First-principles data

| compound | symmetry | method | remark | energy of mixing from Ag2Cu3 and Ag2Pd3 in the I4/mmm structure [meV/atom] |
|---|---|---|---|---|
| Ag4Cu3Pd3 | Cmmm | EAM (force field) | doubtful: the cell and its end members may not have kept one structure | -4.617 |